DFT results

Task: estimate the transition-state theory on rev-vdW-DF2//r²SCAN+rVV10 (no better than guessing on published processes) result for the initial uptake of bis(acetylacetonato)dioxomolybdenum after the inhibitor acetylacetone (enol) (100 Pa; a layer with a one-molecule gap in each cell wherever it stays) on bare Mo(110) versus amorphous Si₃N₄ with 4.3 NH₂ and 4.3 NH per nm² (10 Pa precursor partial pressure) (remark: this method missed its lab check on sticking probabilities; first steps on ideal surfaces, not a film's selectivity; one patch of a glass that a learned potential made; the slab has a lower form; this approach missed its lab check on selectivity; uptake on Mo(110) may be too high; uptake on Si3N4 may be too low).
Answer: log10 of the uptake rate on Mo(110) over that on Si3N4 (150 °C) 3.0, log10 of the uptake rate on Mo(110) over that on Si3N4 (250 °C) 3.8 and log10 of the uptake rate on Mo(110) over that on Si3N4 (350 °C) 4.2